First-principles data

Within LAK on r2SCAN geometries, an O atom (bonded to 1 Ga and 3 Zn; 3.48 Å from the defect) at an O vacancy holding one H (charge +1; as H on metal; the missing O was bonded to 3 In and 1 Zn; nearest metals Zn at 2.1 Å, In at 2.1 Å, In at 2.6 Å, In at 2.8 Å and Ga at 3.0 Å) in amorphous InGaZnO4 (remark: such values missed their lab check; a learned potential made the glass; the structure isn't a minimum in HSE06) is found to have a ¹⁷O NMR quadrupolar coupling parameter C_Q of 2.57 MHz.